- MoTa4Ti (space group C2/m, monoclinic), -0.75% uniaxial strain along [100]: r²SCAN cell volume per atom 17.4 A^3/atom
- VInO2 (space group R-3m, rhombohedral): HSE06 net magnetization 0.50 μ_B/atom
- CdPt2YCa (space group C2, monoclinic): r²SCAN density 9.579 g/cc, average distance from each atom to its closest neighbor 2.804 angstrom, average distance from Ca to its 15 nearest neighbors 3.353 angstrom, average distance from Y to its 15 nearest neighbors 3.347 angstrom
- AlGaSb2 (space group R3m, rhombohedral): PET-OMAD-S (machine-learned potential) cell volume per atom 28.8 A^3/atom
- SnGe (space group R-3m, rhombohedral), at 0.5 GPa: PBEsol mean density of states in a window of roughly ±0.2 eV centred on EF 0.179 states/eV per atom, mean magnitude of the group velocity on the Fermi surface 5.168 10⁵ m/s
- NiFe2Hf3 (space group P4/mmm, tetragonal), +3% uniaxial strain along [100], other dimensions held: PBEsol (remark: without LO-TO splitting) highest-frequency Γ mode without LO–TO splitting 215 cm^-1
- In5As4Sb (space group R3m), at 1 GPa: r²SCAN cell volume per atom 29.3 A^3/atom
- MoHf3N4 (space group Pmm2, orthorhombic): PBEsol elastic Debye temperature θD 529.0 K